Calculated properties

formula, space group, case, functional, remark, net magnetic moment [μB per atom]
Co2Cu, "I4/mcm, tetragonal", -, PBE, -, 1.18
Co5Ni5B2, "F-43m, cubic", -, PBE, -, 0.68
MnFeNi6, P4/mmm, +0.5% biaxial strain in the (001) plane, PBEsol, -, 1.23
LiPbTiH6, "F-43m, cubic", +2% biaxial strain in the (001) plane, AM05, -, 0.05
Zr2Fe3Ge, "P63/mmc, hexagonal", -2.4% biaxial strain in the (0001) plane, r2SCAN, -, 0.73
K2Co4Zn2O7, P42/mnm, -, PBE+U, -, 0.00
Ti3Sn, "Fm-3m, cubic", -, r2SCAN, -, 0.48
V2SbTe, "P-6m2, hexagonal", -, HSE06, not the ground state, 1.23
GaVTe4, "P2/m, monoclinic", -1% uniaxial strain along [001], PBE+D3(BJ), -, 0.00
La3FeAl2O9, P4/mmm, +3% uniaxial strain along [001], PBE, -, 0.23
CdMnSe2, Pm, "+3% biaxial strain in the (100) plane, other dimensions held", PBEsol, -, 0.00
CoSO4F, "C2/c, monoclinic", -, PBE+U, -, 0.00